Simulation summary

[r²SCAN] PdNi3Si4 (Pmc21): DOS near EF (about ±0.4 eV) = 0.262 states/eV per atom
[GGA-PBEsol] TiNi6Ge3Si3 (P-6m2, No. 187): DOS near EF (about ±0.4 eV) = 0.605 states/eV per atom, spin polarisation of the electronic states near the Fermi level = -1.32 %, largest local magnetic moment (spin contribution) = 0.239 Bohr magnetons
[GGA-PBE] NiCuSn2 (P3m1): DOS near EF (about ±0.4 eV) = 0.433 states/eV per atom
[GGA-PBE] Fe3Pt6Ni2Ag (C2/m), +1.2% biaxial strain in the (010) plane: DOS near EF (about ±0.4 eV) = 0.924 states/eV per atom, spin polarisation of the electronic states near the Fermi level = -51.60 %, largest local magnetic moment (spin contribution) = 3.227 Bohr magnetons, strain energy per atom = 4.300 meV atom⁻¹, half-trace of the in-plane stress tensor (compression negative) = 4.090 GPa
[GGA-PBEsol] Zr2NbN3 (Immm, No. 71): DOS near EF (about ±0.4 eV) = 0.375 states/eV per atom
[GGA-PBEsol] Hf6CoNi3Si6 (Cm), -0.75% biaxial strain in the (001) plane: DOS near EF (about ±0.4 eV) = 0.536 states/eV per atom, strain energy per atom = 1.930 meV atom⁻¹, half-trace of the in-plane stress tensor (compression negative) = -2.692 GPa
[PBE+D3(BJ)] W3NbS6Se2 (P3m1, No. 156) (remark: doubtful): DOS near EF (about ±0.4 eV) = 0.198 states/eV per atom
[GGA-PBE] SnSiGe2 (Pm, No. 6), +0.75% isotropic strain within the (100) plane: DOS near EF (about ±0.4 eV) = 0.079 states/eV per atom, strain energy per atom = 1.036 meV atom⁻¹, half-trace of the in-plane stress tensor (compression negative) = 0.903 GPa